{"formula": "SrPd2Zn", "sg": "C2/m, no. 12", "case": "neutral Zn-on-Pd antisite, simulation box of 36 atoms", "xc": "r²SCAN+SOC", "density of states within about 0.4 eV of the Fermi level [states/eV per atom]": 0.338}
{"formula": "La2NiCuGe2", "sg": "P-6m2, no. 187", "case": "Lu replacing La, sublattice concentration 1/8", "xc": "r2SCAN", "substitution energy [eV]": 0.35}
{"formula": "Mo3Co3Al2", "sg": "R32, no. 155", "xc": "HSE06", "density of states within about 0.4 eV of the Fermi level [states/eV per atom]": 0.622}
{"formula": "Bi2S2Te", "sg": "R-3m, no. 166", "case": "free-standing 2D crystal, 1 ML", "xc": "rVV10", "ionization potential [eV]": 6.30}
{"formula": "KNa2VSe4", "sg": "I-42m", "case": "(100) surface, 11.2 Å film", "xc": "HSE06", "ionization potential [eV]": 6.08}
{"formula": "CdBiS2Cl", "sg": "C2/m", "case": "(110) surface, 11.3 Å film", "xc": "LDA", "ionization potential [eV]": 6.22}
{"formula": "barium chromate (BaCrO4)", "sg": "I41/amd, no. 141", "case": "(110) surface, film 5.6 angstroms in thickness", "xc": "HSE12", "ionization potential [eV]": 8.16}
{"formula": "wurtzite-derived beryllium silicon nitride", "case": "Nb replacing Si, sublattice concentration 1/8", "xc": "HSE06", "lattice constant a [Å]": 5.067, "lattice constant b [Å]": 5.784, "lattice constant c [Å]": 4.672, "mean distance from the doped site to its 4 nearest neighbours [Å]": 1.981, "change in volume per atom [%]": 3.369}
{"formula": "PtAg8(001) slab", "sg": "I4/mmm, no. 139", "case": "film 6.0 angstroms in thickness", "xc": "HISS", "calculated band gap [eV]": 0.00}
{"formula": "Cu5Sb", "sg": "C2/m", "case": "(010) surface, 7.5 Å film", "xc": "HSE06", "calculated band gap [eV]": 0.00}
{"formula": "PdCuIn2Sn4", "sg": "P2/m", "xc": "r2SCAN", "lattice constant a [Å]": 5.705, "lattice constant b [Å]": 4.257, "lattice constant c [Å]": 7.946, "density [g/cm³]": 7.524, "mean distance to the nearest neighbour [Å]": 2.738, "mean distance from Pd to its 8 nearest neighbours [Å]": 2.778}
{"formula": "BaMgAu2Al2", "sg": "P-3m1", "case": "K substituting for Ba, 1 in 9", "xc": "r2SCAN", "lattice constant a [Å]": 4.498, "lattice constant c [Å]": 7.938, "mean distance from the doped site to its 14 nearest neighbours [Å]": 3.734, "change in volume per atom [%]": 0.006}